formula & case & functional & remark & asymptotic reaction energy (separated reactants to separated products) [eV] \\
\hline
a Si dangling bond (backed by three C) near the interface of SiO2 on the polar faces of 4H-SiC (model 3) & 0.6 Å into the 4H-SiC from interface 1, the Si face, (0001), of 4H-SiC against SiO2, total charge 0, reaction: Si• + H2 → Si-H + H & LC-ωPBE & one path at one site in one model; the same calculation in HSE06 missed its lab check & 0.56 \\
dangling bond on a Ge atom bound to three Si atoms in the vicinity of the unstrained Si0.75Ge0.25(001)–SiO2 interface & 0.5 Å into the Si0.75Ge0.25 from interface 2, total charge 0, reaction: Ge• + HCl → Ge-Cl + H & HISS & one path at one site in one model; not checked against measurements & 1.29 \\